α-AlF3, As(Al) center by r2SCAN with HSE06 band edges (remark: an unsure finite-size correction) -> zero-phonon transition energy for electron capture by the q = +2 defect 6.75 eV, structural relaxation energy after a defect of charge +2 captures an electron 3.07 eV, ⟨ħω⟩ (e⁻ capture, initial q = +2) 85 meV, lower bound on the Huang–Rhys factor S for electron capture in charge state +2 36.2, classical nonradiative multiphonon (NMP) barrier for electron capture in charge state +2 1.10 eV, emission linewidth at room temperature for electron capture by the +2 charge state 1.25 eV
2H-MoTe2 in P63/mmc, In on Mo's site by r2SCAN+rVV10 with HSE06 band edges (remark: a charge may not be stable; this method missed its lab check on levels) -> zero-phonon transition energy for electron capture by the q = 0 defect 0.62 eV, structural relaxation energy after a defect of charge 0 captures an electron 0.08 eV, emission linewidth at room temperature for electron capture by the 0 charge state 0.15 eV